Simulation summary

| Formula | Space group | Theory | Calculated band gap E_g [eV] |
|---|---|---|---|
| Ag2GaBS4 | I-4 | vdW-DF3-opt2 | 1.50 |